DFT results

crystal & space group & system & functional & remark & computed VBM–CBM gap [eV] & measured \\
\hline
Ba2Cu3S5 & Cmmm & +3% biaxial strain in the (001) plane & HISS & doubtful: it relaxed to a cell whose proportions differ from the given one's by over 8% & 0.00 & - \\
Au3Zn2 & Immm & on the lattice of Au3Cu2 & r2SCAN & - & 0.00 & - \\
BaO & P63/mmc & - & PBEsol & - & 2.17 & BaO (phase not stated): band gap = 3.8 eV (123 to 303 K) \\
LaSc5O9 & Cm & -2.4% uniaxial strain along [010] & HSE06 & - & 4.62 & - \\